1. antiferroelectric PbZrO3, Fe_Zr center: DFT-HSE06 (remark: less sure for a partly filled d or f shell; a charge may not be stable; the host's gap is unsure; this method missed its lab check) transition level ε(-/3+) measured from the VBM 0.27 eV, transition level ε(-/3+) measured down from the CBM 3.66 eV, transition level ε(4-/2-) measured from the VBM 3.78 eV, transition level ε(4-/2-) measured down from the CBM 0.14 eV
2. ordered AlSb0.125As0.875 (space group F-43m), Nb_Al center, ordered alloy, 16e site, CN = 4 (As), mean bond 2.48 Å: DFT-HSE06 upper limit of the stable charge-state range 1 e, lowest charge state that is stable 0.00 e
3. thermal ALD of MoSi2 on Mo/Si-terminated tetragonal MoSi2(110) from Mo(PF3)6, then SiH4, doses: 10 Pa for 2 s then 100 Pa for 10 s, with 5 s purges: a mean-field microkinetic model on rev-vdW-DF2 (worse than guessing on published processes) (remark: this model missed its lab check; no growth of MoSi2; that may be false, as this functional puts deposition too far uphill) net GPC (Mo, 400 °C) 0.00 atoms/nm², net GPC (Si, 400 °C) 0.00 atoms/nm²
4. ordered Hf0.5Zr0.5O2 (space group Pc), Y_Hf center, polar orthorhombic phase, Hf and Zr in alternate (001) planes, charge +1, spin 1, about C1 symmetry, nucleus: Y with 7 O at 2.15 to 2.40 Å, part of the defect, 4.63 Å from the atom with the most spin: DFT-HSE06 (remark: a lower, rearranged state exists; the defect's images may have set the spin's place; the isotropic part lacks core polarization) smallest-magnitude principal value of the ⁸⁹Y hyperfine tensor -0.24 MHz, intermediate-magnitude principal value of the ⁸⁹Y hyperfine tensor -1.23 MHz, yttrium-89 principal hyperfine coupling of greatest magnitude -2.27 MHz
5. 4H-SiC (space group P6_3mc), nearest-neighbor B_Si–Mg_Si pair, 4H polytype, charge -2, spin 1/2, on the quasi-cubic site of Si and the quasi-cubic site of Si, about C1 symmetry, nucleus: Si with 4 C at 1.87 to 1.91 Å, 1.88 Å from the atom with the most spin: PBEsol on HSE06 geometries ∫(ρ↑ − ρ↓) dV over the atom's Voronoi cell 0.015 electrons
6. diamond (C), nearest-neighbor Be_C–O_C pair, total magnetic moment 1 μB for q = +1 and 0 μB for q = 0: DD-r²SCAN transition level ε(0/+) measured from the VBM 0.52 eV, transition level ε(0/+) measured down from the CBM 5.06 eV
7. surface reaction cyclo[C(CHCH3)CHCHCHCH](ads) → cyclo[C(CCH3)CHCHCHCH](ads) + H(ads) on CoSi2(110) with mixed Co/Si termination: harmonic transition-state theory on r²SCAN+rVV10//rev-vdW-DF2 (remark: the same calculation in rev-vdW-DF2 missed its lab check on barriers) log10 of the forward rate constant in s⁻¹ at 200 °C 4.1, log10 of the forward rate constant in s⁻¹ at 300 °C 5.8, log10 of the forward rate constant in s⁻¹ at 400 °C 7.1, log10 of the reaction probability per incident gas molecule at 300 °C 0.0
8. Y-doped monoclinic Hf0.75Zr0.25O2 (P21/c) with Y on 12.5% of cation sites and charge-compensating vacancies on 3.12% of O sites, fully relaxed, single Hf21Zr7Y4O62 SQS: r²SCAN+rVV10 Bader charge of Y (average) 2.24 e, Bader charge of Hf (average) 2.72 e, Bader charge of Zr (average) 2.67 e, Bader charge of O (average) -1.37 e
9. a single Co adatom on Cu(110) under 3% of biaxial tension: r²SCAN+rVV10 (remark: not checked against measurements; the adatom is metastable, as it's lower once it enters or rearranges the surface) minimum activation energy for surface diffusion by hopping 0.322 eV, adatom migration barrier for hopping in the second most favorable direction 1.411 eV, activation barrier for atomic exchange between the adatom and the surface layer 0.367 eV
10. tetragonal SrTiO3 (space group I4/mcm), nearest-neighbor Al_Ti–V_O pair, charge +1, on the O site with 2 Ti at 1.96 Å and 4 Sr at 2.76 Å, atom: O with 1 Al at 1.78 Å, 1 Ti at 1.93 Å and 4 Sr at 2.75 to 2.80 Å, 1.8 Å from the defect: DFT-r2SCAN ground-state Bader charge of O -1.47 e, change in O Bader charge relative to the perfect crystal -0.16 e
11. single Bi adatom on clean NiAl(110): r²SCAN+rVV10 (remark: this method missed its lab check on barriers) minimum activation energy for surface diffusion by hopping 0.472 eV, adatom migration barrier for hopping in the second most favorable direction 0.567 eV
12. the gas-phase dissociative electron attachment e⁻ + BCl2(acac) → BCl(acac) + Cl⁻, acac: acetylacetonato: CCSD(T)//ωB97X-D3(BJ) (remark: not checked against measurements) Eth (thermochemical, 0 K) -0.23 eV